Simulation summary

amorphous InGaZnO4 of low density (5.53 g/cm³), O atom (bonded to 1 In and 2 Ga; 3.21 Å from the defect) at interstitial H (charge -1; as H on metal; nearest metals In at 1.8 Å, In at 2.1 Å, Zn at 2.9 Å, In at 3.4 Å and In at 3.5 Å) / HSE06 on r2SCAN geometries (remark: such values missed their lab check; a learned potential made the glass; usually not the lowest form at this charge) / quadrupole coupling C_Q of ¹⁷O: 5.94 MHz
4H-SiC, carbon-site iodine (IC), 4H polytype, hexagonal (h) C site, charge +3, no free-carrier scattering, 1e20 defects/cm³ / HSE06 (partly with r2SCAN force constants) + T-matrix and Boltzmann transport (remark: the same calculation in r2SCAN missed its lab check on dopants that give free carriers; the defect's scattering is probably a little low; from a small supercell, whose images affect the defect strongly) / lattice thermal conductivity at 300 K (perpendicular to c): 147 W/(m K) / lattice thermal conductivity at 300 K (along c): 132 W/(m K)
gas-phase dissociation ZnMe(OAc) → ZnMe + OAc / ωB97M-V//ωB97X-D3(BJ) (remark: not checked against measurements) / bond dissociation energy at 0 K: 4.62 eV
MeOH adsorbed on amorphous HfO2 with 6.7 OH per nm², coverage 0.84 per nm², intact / r2SCAN+rVV10 (remark: one small patch, and a learned potential made the glass) / shortest bond from adsorbate O to surface Hf: 2.29 Å / shortest hydrogen bond (O-H···O, from the adsorbate's H to the acceptor): 1.69 Å / largest change in O-H bond length on adsorption: 0.041 Å / largest change in C-O bond length on adsorption: 0.009 Å / largest change in C-H bond length on adsorption: -0.003 Å
H interstitial near the amorphous ZrO2/amorphous SiO2 interface, 0.8 Å into the amorphous SiO2 from interface 1, bonded to 1 O at charge +1, bonded to 1 Zr at charge -1 / HSE06 (remark: one site in one model; the H stays a proton, with its electrons on the stack's own atoms; this method missed its lab check) / isotropic Zr-91 hyperfine coupling of the atom with the most spin (charge state 0): -109.9 MHz
hydrolysis of the Ge–O bond in the GeO2 cluster model Ge(OH)2F-OGe(OH)3 by H2O in aqueous solution, 3 further explicit waters, in pure water, associative path / ωB97M-V/SMD//B3LYP-D4 (remark: this method missed its lab check) / Gibbs energy of the reactant complex relative to the separated reactants (25 °C): 4.0 kJ/mol / Gibbs energy of the first transition state relative to the separated reactants (Ge-O forms, 25 °C): 14.4 kJ/mol / Gibbs energy of the first intermediate relative to the separated reactants (adduct, 25 °C): 1.7 kJ/mol / Gibbs energy of the second intermediate relative to the separated reactants (adduct, 25 °C): 6.7 kJ/mol / Gibbs energy of the third transition state relative to the separated reactants (H transfer, 25 °C): 9.2 kJ/mol / Gibbs energy of the third intermediate relative to the separated reactants (adduct, 25 °C): 9.1 kJ/mol
α-Al2O3 (R-3c), Br on O's site, net spin 0 μB at charge +1 and 1 μB at charge 0 / HSE06 (remark: one charge is never the lowest (negative U); one vibration describes it poorly; such values missed their lab check) / Huang Rhys factor (charge +1, from the geometry of charge 0): 73 / effective phonon energy (charge +1, along the +1/0 configuration coordinate): 39 meV / effective phonon energy (charge 0, along the +1/0 configuration coordinate): 34 meV / emission width at 0 K (hole capture at charge 0): 0.67 eV
β-Si3N4(0001) with 6.0 × 10¹⁴ cm⁻² OH and 6.0 × 10¹⁴ cm⁻² NH, reaction O-H* + RuCpEt(CO)2 → O-Ru(C5H5)(CO)2* + C2H6 (RuCpEt(CO)2 = dicarbonyl(cyclopentadienyl)(ethyl)ruthenium), 1.50 nm² cell / ωB97M-V//r2SCAN+rVV10 (remark: not checked against measurements; the slab has a lower form) / reaction energy (from the separated reactants to the adsorbed products): -1.19 eV / reaction energy (from the separated reactants to the separated products): -0.88 eV / desorption energy of the gaseous product: 0.31 eV
aqueous oxidation of the Si-Si bond of Si(SiH3)2(OH)-SiH3 (a cluster model of silicon) by H2O2 with F⁻, 3 further explicit waters, etchant at 1 mol/L, its parts already together, multistep oxidation / ωB97M-V/SMD//B3LYP-D4 (remark: this method missed its lab check) / gas-phase electronic part of the Gibbs energy barrier at 25 °C: -30.9 kJ/mol / continuum solvation part of the Gibbs energy barrier at 25 °C: 63.8 kJ/mol / zero-point part of the Gibbs energy barrier at 25 °C: -5.9 kJ/mol / thermal enthalpy part of the Gibbs energy barrier at 25 °C: 1.2 kJ/mol / entropic (-TΔS) part of the Gibbs energy barrier at 25 °C: 49.9 kJ/mol
aqueous-phase reaction of CH3COOH with Si(OH)4 to form Si(OH)3(OC(O)(CH3)) and H2O, undissociated molecules at 1 mol/L in pure water, no explicit solvent / LC-ωPBE-D3(BJ)/SMD//B3LYP-D4 (remark: checked against only a few measurements) / Gibbs energy of reaction at 25 °C: 24.1 kJ/mol
methylated a-SiO2 representing SiOCH, with surface densities of 2.8 nm⁻² for Si-CH3 and 1.4 nm⁻² for OH, (2,4-dimethylpentadienyl)(ethylcyclopentadienyl)ruthenium adsorbed on a full inhibitor layer of butylphosphonic acid (bound by BuPO3H2 + OH* → PC4H10O3* + H2O; 0.7 per nm²), 1.45 nm² cell / ωB97M-V//r2SCAN+rVV10 (remark: not checked against measurements; one patch of a glass that a learned potential made; the slab may have a lower form) / molecular adsorption energy (negative if bound): -0.96 eV
pristine Ru(0001), I atom (bonded to H, and to Ru of the surface) of intact adsorbed HI, coverage 0.99 per nm² / r2SCAN ΔSCF on r2SCAN+rVV10 geometries (remark: not checked against measurements; at best metastable, as a reacted form is lower) / core-level I 3d5/2 binding-energy shift (relative to I bonded to H in gaseous HI, after adding the adsorbate-free surface's work function): -1.78 eV / initial-state part of the I 3d5/2 shift (relative to I bonded to H in gaseous HI, after adding the adsorbate-free surface's work function): 1.84 eV / final-state (screening) part of the I 3d5/2 shift (relative to I bonded to H in gaseous HI, after adding the adsorbate-free surface's work function): -3.62 eV
Al2O3 on In0.5Ga0.5As(110), Al atom (bonded to 4 O at 1.72 to 1.80 Å; 1.5 Å into the amorphous Al2O3 from the interface) in a stack / HSE06 (remark: one small model of the interface; the alloy is an ordered stand-in) / intrinsic-atomic-orbital (IAO) charge of Al (ground state): 1.35 e
TiI4 adsorbate on the N/Ti-terminated TiN(100) facet / detailed balance with unit sticking on r2SCAN+rVV10//rev-vdW-DF2 (remark: the same calculation in rev-vdW-DF2 missed its lab check on binding energies; an adsorbed state has a lower form, perhaps behind a barrier) / log10 of the desorption rate constant in s⁻¹ (200 °C): -10.1 / log10 of the desorption rate constant in s⁻¹ (300 °C): -5.4 / log10 of the desorption rate constant in s⁻¹ (400 °C): -2.2
Ti_Ta in a-Ta75Si25, mean over sites / RPBE on r2SCAN geometries (remark: not checked against measurements; a learned potential made the glass; sites were chosen for an easy hop of the host's atom) / binding energy to a neighbouring Ta vacancy (positive if they attract): 0.06 eV / barrier to hop into a neighbouring Ta vacancy: 0.33 eV / activation energy of the vacancy hop relative to Ta's own (barrier difference less binding): -0.20 eV
reaction TaCl3(NH2)(g) + e⁻ → TaCl3⁺(g) + NH2⁻(g) + e⁻ / CCSD(T)//ωB97X-D3(BJ) (remark: not checked against measurements) / thermochemical threshold energy at 0 K: 10.87 eV
Si4O5N2 on a Si(001) substrate, Si dangling bond (backed by three Si, a model of the Pb1 centre) near the interface, 1.0 Å into the Si from interface 2, total charge 0, reaction: Si-H + H′2 → Si-H′ + HH′ / HISS (remark: one path at one site in one model; the same calculation in HSE06 missed its lab check) / energy of the initial state relative to the neutral passivated site alone and H2 in the gas: 0.44 eV / energy of the transition state relative to the neutral passivated site alone and H2 in the gas: 4.05 eV / energy of the final state relative to the neutral passivated site alone and H2 in the gas: 0.44 eV
wurtzite BeO (P63mc), interstitial N / HSE06 (remark: this charge state isn't settled) / distance from the N atom to its nearest neighbour, O (charge +2): 1.13 Å / distance from the N atom to its nearest neighbour, O (charge +1): 1.22 Å / distance from the N atom to its nearest neighbour, O (charge 0): 1.31 Å / distance from the N atom to its nearest neighbour, O (charge -1): 1.38 Å / distance from the N atom to its nearest neighbour, Be (charge -3): 1.65 Å
amorphous WO3 with 4.1 OH per nm² (a model of tungsten's native oxide), reaction MoCl5 → MoCl4* + Cl* at a full inhibitor layer of butanethiol (bound by BuSH + OH* → C4H9S* + H2O; 4.1 per nm²), 1.46 nm² cell / rev-vdW-DF2//r2SCAN+rVV10 (remark: not checked against measurements; from a constrained structure, not a true saddle; one patch of a glass that a learned potential made) / transition-state energy (relative to the separated reactants): -0.63 eV / shift of the transition-state energy by the inhibitor (inhibited less uninhibited surface, each at its best site): -0.08 eV
a-In-Ga-O (cation ratio In:Ga = 1:2), O atom (bonded to 1 In and 2 Ga; 2.76 Å from the defect) at interstitial H (charge +1; as a hydroxyl; nearest metals Ga at 2.4 Å, In at 2.5 Å, Ga at 2.6 Å, In at 2.7 Å and Ga at 2.8 Å) / r2SCAN (remark: such values missed their lab check; a learned potential made the glass) / quadrupole coupling C_Q of ¹⁷O: 4.03 MHz / field-gradient asymmetry η: 0.84
silicon-rich hydrogenated amorphous silicon nitride (SiN:H) with 13% H (modelled as Si52N56H16), reaction Si-N + NH3 → Si-NH2 + H-N of one molecule with one Si-N bond, mean over 3 typical bonds / r2SCAN on r2SCAN+rVV10 geometries (remark: the same calculation in r2SCAN+rVV10 missed its lab check on reaction energies; the glass is a bond-switching model; many such bonds gave no path; at some sites the attacked bond doesn't fully break; at some sites it includes a lasting rearrangement of the glass) / reaction energy (from the free gas and the empty glass, negative if favourable): 1.88 eV
Cu_5/Si(100)-(2×1) with each dimer capped by one NH2 and one H, all NH2 groups lying along one side of the row, lowest heaped or upright form / r2SCAN+rVV10 (remark: may include a change of the surface itself; an atom lies within the surface) / shortest Cu-Cu distance within the cluster: 2.29 Å / shortest distance to a surface H atom: 1.63 Å / net Bader charge on the cluster: -0.01 e / net Hirshfeld spin moment on the cluster: 0.0 μB / adhesion energy against the free cluster frozen in this shape (positive if bound): 6.08 eV
decomposition of the MoO adsorbate to Mo and O adatoms on molybdenum (111) / harmonic transition-state theory on r2SCAN+rVV10//rev-vdW-DF2 (remark: the same calculation in rev-vdW-DF2 missed its lab check on barriers) / log10 of the forward rate constant in s⁻¹ (200 °C): 2.1 / log10 of the forward rate constant in s⁻¹ (300 °C): 4.0 / log10 of the forward rate constant in s⁻¹ (400 °C): 5.4 / log10 of the backward rate constant in s⁻¹ (300 °C, per site at unit coverages): 6.0
GaN, gallium-site gold (AuGa) / HSE06 (remark: spin-orbit coupling matters here, and is left out; less sure for a partly filled d or f shell; the host's gap may be too narrow) / transition level above valence band (+1/0): 0.83 eV / transition level below conduction band (+1/0): 2.38 eV / transition level above valence band (0/-1): 1.55 eV / transition level below conduction band (0/-1): 1.67 eV / transition level above valence band (-1/-2): 2.20 eV / transition level below conduction band (-1/-2): 1.01 eV
gaseous SeOCl2, name: dichlorooxoselenium / PBE0-D3(BJ)//ωB97X-D3(BJ) (remark: not checked against measurements) / vertical ionization energy: 10.96 eV / adiabatic ionization energy: 10.71 eV / vertical electron affinity: 0.98 eV / anion vertical detachment energy: 4.39 eV
Cu2O(100) with 5.6 bridging OH per 100 Å² (model for the native oxide on copper), reaction butanal → C4H7O* + H* (as an enolate), 1.43 nm² cell / r2SCAN+rVV10 / H-O distance at the transition state (a bond that the reaction forms): 1.02 Å / O-Cu distance at the transition state (a bond that the reaction forms): 2.02 Å / C-H distance at the transition state (a bond that the reaction breaks): 1.83 Å / lower bound on the transition state's imaginary frequency: 114 cm-1
β-ZrF4(100) with one added ZrF4 unit, reaction Zr(acac)* + 3 F* → ZrF3(acac)(g) at the added Zr atom (originally bonded to 6 F), 1.54 nm² cell / HSE06-D3(BJ)//r2SCAN+rVV10 (remark: not checked against measurements) / desorption energy of the etch product: 2.30 eV
Ga2O3 in the amorphous phase, Ga atom (bonded to 4 O; 2.52 Å from the defect) at interstitial H (charge -1; as a hydroxyl; nearest metals Ga at 2.5 Å, Ga at 2.5 Å, Ga at 2.6 Å, Ga at 2.7 Å and Ga at 2.7 Å) / LAK on r2SCAN geometries (remark: such values missed their lab check; a learned potential made the glass; metals trap two of the electrons, and in HSE06 such forms are almost never as stable as charge +1; includes a lasting rearrangement of the glass; the sign means little, as η is near 1) / quadrupole coupling C_Q of ⁷¹Ga: 20.1 MHz
amorphous indium gallium zinc oxide with an atomic ratio of In:Ga:Zn = 2:2:1, O atom (of a hydroxyl; neighbours In at 2.08 Å (which has 5 O), In at 2.26 Å (6 O), In at 2.59 Å (5 O); H at 0.986 Å; 0.99 Å from the defect) at interstitial H (charge -1; as a hydroxyl; nearest metals In at 2.6 Å, In at 2.6 Å, In at 2.7 Å, Ga at 2.8 Å and In at 2.8 Å) / r2SCAN (remark: such values missed their lab check; a learned potential made the glass; it may ionize in a larger cell; metals trap two of the electrons, and in HSE06 such forms are almost never as stable as charge +1) / quadrupole coupling C_Q of ¹⁷O: -5.04 MHz / field-gradient asymmetry η: 0.79
gas-phase abstraction Ta((CH3)3CN)(N(CH3)2)3 + H → Ta((CH3)3CN)(CH3NCH2)(N(CH3)2)2 + H2 / transition-state theory with Eckart tunneling on r2SCAN-D4//ωB97X-D3(BJ) (remark: not checked against measurements) / log10 of the rate constant in cm³ molecule⁻¹ s⁻¹ (100 °C, high-pressure limit): -8.8 / log10 of the rate constant in cm³ molecule⁻¹ s⁻¹ (200 °C, high-pressure limit): -8.9 / log10 of the rate constant in cm³ molecule⁻¹ s⁻¹ (300 °C, high-pressure limit): -9.0 / log10 of the rate constant in cm³ molecule⁻¹ s⁻¹ (400 °C, high-pressure limit): -9.1
gaseous CHBrI2⁺, doublet, rearranged, cation of: bromodiiodomethane / ωB97X-D3(BJ) / zero-point energy: 0.481 eV / lowest harmonic wavenumber: 120 cm-1 / highest harmonic wavenumber: 3215 cm-1
gas-phase dissociative ionization e⁻ + RuCpCl → RuCl + Cp⁺ + 2 e⁻ / ωB97M-V//ωB97X-D3(BJ) (remark: not checked against measurements; unsure, as CCSD(T) disagrees) / thermochemical threshold energy at 0 K: 12.55 eV